Calculated properties

Task: estimate the vdW-DF2 result for a neutral vacant selenium site (site 1 of 2) in InGa3Se2S2 (No. 156) (supercell size: 32 atoms) (remark: doubtful).
Answer: theoretical maximum gap around the Fermi energy 0.376 eV

Q: What does PET-OMat-S (machine-learned potential) give for the InGaPAs (11-20) surface (No. 160) (thickness t = 6.1 Å)?
A: The specific surface energy is 0.50 J m-2.

Task: estimate the WC result for the CdI2-type PdTe2 (10-10) surface (thickness t = 10.6 Å) (remark: doubtful).
Answer: DOS within ~0.2 eV of EF 0.333 states/eV per atom

Task: estimate the PET-OMAD-S (machine-learned potential) result for a 2D form of Ta2Nb2Se3STe4.
Answer: mixing enthalpy ΔH_mix with respect to TaNbSe2Te2 and TaNbS2Te2 in the same 2D structure -0.051 meV per atom